Computed values

elementary step *EtCp + *O → *cyclo[C(CH$_{2}$CH$_{3}$)CCHCHCH] + *OH over Ru(10$\bar{1}$5) by RPBE//rev-vdW-DF2 (remark: not checked against measurements) → reaction energy at infinite separation of the adsorbed species 0.62 eV
the reaction MoOCl3* + BH2* → MoOCl2* + BH2Cl* on Mo(110) by rev-vdW-DF2 (remark: this method puts whole depositions too far uphill) → reaction energy at infinite separation of the adsorbed species 0.56 eV